## PtBiTe [Pmn21]
DFT-r2SCAN results
enthalpy of formation: -0.36 eV atom⁻¹

## CuGaI4 [I-4]
TPSSh results
computed direct gap E_g,dir: 2.620 eV

## ordered Cd0.25Hg0.25Zn0.5S [Cm]
DFT-r2SCAN results
computed band gap: 1.38 eV

## Ca3InO [Pm-3m], under 6 GPa pressure
LAK results
D(E) averaged from about 0.2 eV below to about 0.2 eV above E_F: 0.619 states/eV per atom

## C15 TaV2 [Fd-3m], -3% uniaxial strain along [110]
DFT-PBEsol results
computed band gap: 0.00 eV
measured: unstrained TaV2 (C-15, Fd-3m): band gap = 0 eV (a metal, no gap)

## BaGaAlTe4 [P4/nbm]
DFT-r2SCAN results
lowest zone-center optical phonon frequency (negative if imaginary): 31.12 cm^-1
mean electronic dielectric constant ε_∞: 6.582
static refractive index n(0) averaged over directions: 2.566

## TaNb2Au6In3 [Cmmm]
PET-OMAD-S (machine-learned potential) results
remark: without LO-TO splitting
highest optical phonon frequency at Γ: 187 cm^-1

## Nb3CrC4 [Pm-3m]
HISS results
net magnetization: 0.30 Bohr magnetons per atom